Simulation summary

Calculations on monoclinic CsRb<sub>3</sub>K<sub>2</sub>F<sub>6</sub> (space group No. 12) with DFT (r2SCAN) yield a K quadrupolar coupling constant C<sub>Q</sub> (absolute value) of 0.155 MHz and a highest K NQR frequency of 0.078 MHz.

Calculations on orthorhombic Ba<sub>3</sub>Rh<sub>3</sub>In<sub>2</sub> (space group No. 62) with DFT (r2SCAN) yield an average atomic basin volume of barium from Bader analysis of 29.6 Å³, an average atomic basin volume of rhodium from Bader analysis of 29.8 Å³ and an average atomic basin volume of indium from Bader analysis of 25.8 Å³.

Calculations on CrP2O7 (space group P21) with r2SCAN+U yield an electron density-of-states effective mass of 4.8 mₑ, an effective density of states for electrons at T = 300 K of 2.6e+20 per cm³, an energy difference from the first conduction band to the next with the same spin of 0.00 eV, an energy separation to the opposite-spin conduction band minimum of 1.92 eV, a hole eff. mass of 5.9 mₑ and a m*<sub>DOS</sub>,h of 8.4 mₑ.

Calculations on monoclinic C<sub>6</sub>H<sub>18</sub>N<sub>2</sub>O<sub>10</sub>Te<sub>2</sub>V<sub>2</sub> (space group No. 14) with r2SCAN+U+rVV10 shifted to the HSE06 gap yield a n<sub>b</sub>(589 nm) of 1.86, a refractive index at 589 nm for light polarized at 17° to a of 1.94 and a n at 589 nm along the indicatrix axis 32° from the crystallographic c axis of 1.97.

With r2SCAN+rVV10, we obtain for orthorhombic LaTh<sub>3</sub>As<sub>4</sub> (space group No. 65) a volume of 27.4 Å3/atom.

Calculations on BaMnV2O8 (space group C2/m) with r2SCAN+U shifted to the HSE06 gap yield a direct absorption edge (α = 1 μm⁻¹) of 3.65 eV, a calculated absorption onset relative to the band gap of 0.27 eV, a direct absorption edge (α = 10 μm⁻¹) of 3.93 eV, an absorption coefficient at 589 nm from direct transitions of 0.00 per μm and an ideal PCE at 0.5 μm absorber thickness (direct transitions only) of 0.8 %.

Calculations on hexagonal Pd<sub>6</sub>GaSn<sub>2</sub> (space group No. 189) with DFT (r2SCAN) yield a B<sub>0</sub> of 145 GPa.

Calculations on rhombohedral Rb<sub>3</sub>Y<sub>3</sub>TiSe<sub>8</sub> (space group No. 166) with r2SCAN+rVV10 yield a per-atom electron population of the occupied Rb(4p) states of 6.0, a VBM-referenced center of mass of the occupied Rb 4p partial DOS of -10.71 eV, a per-atom electron population of the occupied Y(4d) states of 1.8, a per-atom electron population of the occupied Ti(3d) states of 2.5, a VBM-referenced center of mass of the occupied Ti 3d partial DOS of -2.29 eV and a per-atom electron population of the occupied Se(4p) states of 4.8.